Simulation summary

With HSE06, we obtain for ScTiAuGa (P4mm) (using the ScTiIrGa cell parameters) a calculated energy band gap of 0.00 eV.
Calculations on Hg2SeTe (I-42d) with revTPSS yield a calculated energy band gap of 0.00 eV.
With DD-RSH-CAM, we obtain for ScGaAl2N4 (Cm) (-3% [001] uniaxial strain) a calculated energy band gap of 4.91 eV.
With r2SCAN+SOC, we obtain for Nb2Pt (I4/mcm) ((001) plane strained biaxially by +0.8%) a calculated energy band gap of 0.00 eV. Experimentally, unstrained Nb2Pt (P42/mnm) has a band gap of 0 eV (a metal, no gap).
Calculations on MgPd5Te (P4/mmm) with M06-SX yield a calculated energy band gap of 0.00 eV.
Calculations on pseudocubic Si3P4 (P-43m) (+1.5% biaxial strain in the (110) plane, other dimensions held) with HSE06 yield a calculated energy band gap of 1.07 eV.
With r2SCAN, we obtain for Ba3HfSn2O9 (P-3m1) a calculated energy band gap of 3.37 eV.
Calculations on HfSn2GeO8 (Imm2) with LAK yield a calculated energy band gap of 2.74 eV.
Calculations on In5GaP5Bi (Pmm2) with r2SCAN yield a calculated energy band gap of 0.00 eV.
With MGGAC, we obtain for InAl5Sb6 (P3m1) a calculated energy band gap of 1.50 eV.
With HSE06, we obtain for Ga8PAs7 (R3m) a calculated energy band gap of 1.50 eV.
Calculations on Ti2Ta3 (R-3m) with HSE06 yield a calculated energy band gap of 0.00 eV.
With WC, we obtain for Rb2PbCd2Se4 (C2/m) a calculated energy band gap of 1.21 eV.
Calculations on RbLi5O6 (Imm2) with r2SCAN yield a calculated energy band gap of 2.50 eV.
Calculations on Zr3NiO (Cmcm) (+1.5% biaxial strain in the (010) plane) with HLE17 yield a calculated energy band gap of 0.00 eV.
With HISS, we obtain for CdZn4Te5 (Imm2) a calculated energy band gap of 2.39 eV.